Computed values

Task: estimate the DFT (r2SCAN) result for a neutral missing Zn atom (V$_{\mathrm{Zn}}$) (site 2 of 3) in SnZn$_{4}$Au$_{3}$Sr$_{2}$ (P-4m2) (30 atoms per supercell).
Answer: mean radial displacement of the defect's first coordination shell (positive outward) 0.006 Å and max. displacement of host atoms 0.109 Å

Q: What does DFT (r2SCAN) give for a neutral Al-on-Pt antisite defect (Al$_{\mathrm{Pt}}$) (site 2 of 3) in Al$_{3}$Pt$_{4}$Y$_{2}$Ge (P-4m2) (30 atoms per supercell)?
A: The mean radial displacement of the defect's first coordination shell (positive outward) is 0.087 Å and the max. displacement of host atoms is 0.122 Å.

Task: estimate the DFT (r2SCAN) result for a neutral Li-on-Ta antisite defect (Li$_{\mathrm{Ta}}$) in AlCoTaLi (F-43m) (32 atoms per supercell).
Answer: mean radial displacement of the defect's first coordination shell (positive outward) -0.048 Å and max. displacement of host atoms 0.194 Å

Q: What does DFT (r2SCAN) give for a neutral Ga-on-Y antisite in Y2PdGa7 (P-4m2) (30-atom cell)?
A: The mean radial displacement of the defect's first coordination shell (positive outward) is 0.003 Å.

Q: What does DFT (r2SCAN) give for a neutral Ga-on-Al antisite defect (Ga$_{\mathrm{Al}}$) (site 5 of 5) in Al$_{5}$GaP$_{2}$As$_{4}$ (P3m1) (48 atoms per supercell)?
A: The mean radial displacement of the defect's first coordination shell (positive outward) is 0.002 Å and the max. displacement of host atoms is 0.006 Å.

Task: estimate the DFT (r2SCAN) result for a neutral missing Ba atom (V$_{\mathrm{Ba}}$) in SnAlBaH (P3m1) (36 atoms per supercell).
Answer: mean radial displacement of the defect's first coordination shell (positive outward) 0.155 Å and max. displacement of host atoms 0.158 Å

Task: estimate the DFT (r2SCAN) result for a neutral Cr-on-Te antisite defect (Cr$_{\mathrm{Te}}$) (next to 2 Cr and 1 V) in VCr$_{3}$InTe$_{8}$ (R3m) (26 atoms per supercell).
Answer: mean radial displacement of the defect's first coordination shell (positive outward) 0.194 Å and max. displacement of host atoms 0.297 Å

Q: What does DFT (r2SCAN) give for a neutral missing Se atom (V$_{\mathrm{Se}}$) (site 2 of 2) in ordered ZnS$_{0.5}$Se$_{0.5}$ (Pmc2$_{1}$) (32 atoms per supercell)?
A: The mean radial displacement of the defect's first coordination shell (positive outward) is -0.250 Å and the max. displacement of host atoms is 0.675 Å.

Task: estimate the DFT (r2SCAN) result for a neutral missing Ag atom (V$_{\mathrm{Ag}}$) in AgMgF$_{4}$ (P2$_{1}$/c) (24 atoms per supercell).
Answer: mean radial displacement of the defect's first coordination shell (positive outward) 0.161 Å and max. displacement of host atoms 0.355 Å

Q: What does DFT (r2SCAN) give for a neutral missing H atom (V$_{\mathrm{H}}$) in cesium hydride (P6$_{3}$/mmc) (36 atoms per supercell)?
A: The mean radial displacement of the defect's first coordination shell (positive outward) is 0.107 Å and the max. displacement of host atoms is 0.108 Å.

Q: What does DFT (r2SCAN) give for a neutral missing Pt atom (V$_{\mathrm{Pt}}$) in half-Heusler SnPtMg (24 atoms per supercell)?
A: The mean radial displacement of the defect's first coordination shell (positive outward) is 0.007 Å and the max. displacement of host atoms is 0.054 Å.

Task: estimate the DFT (r2SCAN) result for a neutral Sn vacancy in Ag5InSn (P4/mmm) (28-atom cell).
Answer: mean radial displacement of the defect's first coordination shell (positive outward) -0.138 Å and max. displacement of host atoms 0.145 Å

Task: estimate the DFT (PBEsol) result for a neutral missing S atom (V$_{\mathrm{S}}$) (site 1 of 6) in HgCd$_{6}$S$_{6}$Se (R3m) (42 atoms per supercell).
Answer: mean radial displacement of the defect's first coordination shell (positive outward) -0.305 Å and max. displacement of host atoms 0.758 Å

Task: estimate the DFT (r2SCAN) result for a neutral Cr-on-Nb antisite defect (Cr$_{\mathrm{Nb}}$) (next to 5 N) in Cr$_{4}$Nb$_{4}$CN$_{3}$ (Amm2) (24 atoms per supercell) (remark: doubtful).
Answer: mean radial displacement of the defect's first coordination shell (positive outward) -0.054 Å and max. displacement of host atoms 0.062 Å

Q: What does rVV10 give for a neutral missing Te atom (V$_{\mathrm{Te}}$) (6-fold site) in GeBiTe$_{3}$ (P-1) (30 atoms per supercell)?
A: The mean radial displacement of the defect's first coordination shell (positive outward) is 0.050 Å and the max. displacement of host atoms is 0.167 Å.

Q: What does DFT (r2SCAN) give for a neutral Se-on-Te antisite defect (Se$_{\mathrm{Te}}$) (site 1 of 3) in SnGe$_{3}$SeTe$_{3}$ (Pm) (32 atoms per supercell)?
A: The mean radial displacement of the defect's first coordination shell (positive outward) is -0.107 Å and the max. displacement of host atoms is 0.150 Å.

Task: estimate the DFT (PBEsol) result for a neutral Cr-on-S antisite defect (Cr$_{\mathrm{S}}$) (next to 3 Cr and 1 Zn) in ZnAgCr$_{4}$S$_{8}$ (I-4m2) (28 atoms per supercell).
Answer: mean radial displacement of the defect's first coordination shell (positive outward) 0.391 Å and max. displacement of host atoms 1.344 Å

Task: estimate the DFT (r2SCAN) result for a neutral In-on-As antisite (next to 4 In) in In7GaP6As2 (Pm) (32-atom cell).
Answer: mean radial displacement of the defect's first coordination shell (positive outward) 0.111 Å and max. displacement of host atoms 0.170 Å

Task: estimate the DFT (r2SCAN) result for a neutral missing Nb atom (V$_{\mathrm{Nb}}$) (site 3 of 3) in Ru$_{3}$Nb$_{5}$ (P4/mmm) (32 atoms per supercell).
Answer: mean radial displacement of the defect's first coordination shell (positive outward) -0.034 Å and max. displacement of host atoms 0.146 Å

Task: estimate the DFT (r2SCAN) result for a neutral Ni-on-Nb antisite defect (Ni$_{\mathrm{Nb}}$) in Ni$_{5}$Nb (F-43m) (24 atoms per supercell).
Answer: mean radial displacement of the defect's first coordination shell (positive outward) 0.001 Å and max. displacement of host atoms 0.040 Å

Task: estimate the DFT (r2SCAN) result for a neutral Mn vacancy in Nb5Mn (P4/mmm) (24-atom cell).
Answer: mean radial displacement of the defect's first coordination shell (positive outward) -0.021 Å and max. displacement of host atoms 0.046 Å

Task: estimate the DFT (r2SCAN) result for a neutral Si-on-Ge antisite defect (Si$_{\mathrm{Ge}}$) in La$_{6}$SiGe$_{2}$Se$_{3}$ (C2/m) (36 atoms per supercell).
Answer: mean radial displacement of the defect's first coordination shell (positive outward) -0.006 Å and max. displacement of host atoms 0.007 Å

Q: What does DFT (r2SCAN) give for a neutral missing O atom (V$_{\mathrm{O}}$) (site 2 of 2) in RuLiO$_{3}$ (C2/m) (30 atoms per supercell)?
A: The mean radial displacement of the defect's first coordination shell (positive outward) is 0.116 Å and the max. displacement of host atoms is 0.267 Å.

Task: estimate the DFT (r2SCAN) result for a neutral missing Zn atom (V$_{\mathrm{Zn}}$) (site 2 of 5) in Zn$_{5}$CdO$_{6}$ (Cm) (24 atoms per supercell).
Answer: mean radial displacement of the defect's first coordination shell (positive outward) 0.208 Å and max. displacement of host atoms 0.236 Å